DFT results

Within DFT-r2SCAN, ordered Al<sub>0.8</sub>Ga<sub>0.2</sub>Sb [I-4] is found to have a formation energy of -0.25 eV per atom.